DFT results

compound  symmetry  case  theory  remark  ε(0)  experimental value
K1 Na1 O6 Ta2  Amm2  under biaxial strain of +3% in the (100) plane, other dimensions fixed  PBEsol  -  49.8  -
Cs2UO4  I4/mmm  +0.75% biaxial strain in the (001) plane  PBEsol  -  13.0  -
Al2 Ga3 In1 N6  C222  -3% equibiaxial strain in (001)  PBEsol  -  10.0  -
As3 Be4 K1  P4/mmm  -  PBEsol  doubtful  16.5  -
Hf1 O4 Si1  Cmmm  -  r²SCAN  -  23.6  Hf1 O4 Si1 (amorphous): static permittivity 15
Ba2AlSbO6  Fm-3m  -  PBEsol  -  17.0  -
Al1 As1 Ga1 P1  Pmm2  +1.5% equibiaxial strain in (100)  PBEsol  doubtful  12.8  -
Ge2 Mg1 O5  P-1  -  PBEsol  -  12.9  -